{"compound": "Cs2NaFeF6", "space_group": "Fm-3m", "method": "r2SCAN+U", "energy offset ΔE to the next same-spin valence band [eV]": 0.00}
{"compound": "B2 RhAl", "space_group": "#221", "method": "r2SCAN meta-GGA", "shortest Rh–Al bond length [angstrom]": 2.58}
{"compound": "ScPSe", "space_group": "#62", "method": "r2SCAN meta-GGA", "avg. Bader vol. (Sc) [Å3]": 10.5, "avg. Bader vol. (P) [Å3]": 19.4, "avg. Bader vol. (Se) [Å3]": 25.3}
{"compound": "InCr5Se8", "space_group": "#216", "method": "r2SCAN meta-GGA", "principal component of the electric field gradient at the indium site [×10²¹ V/m²]": 0.00}